Formula, Space group, System, Method, Result
Hf2Zr2Al3, P6/mmm, -1% biaxial strain in the (0001) plane, HSE06, theoretical band gap 0.00 eV
ScMnPt2, #123, -, PBEsol, cell volume per atom 15.4 Å³ per atom
ZrCu4Ga, #216, -, PBEsol, cell volume per atom 13.5 Å³ per atom
Ti5Co3, #123, external pressure of 6 GPa, PBEsol, cell volume per atom 13.0 Å³ per atom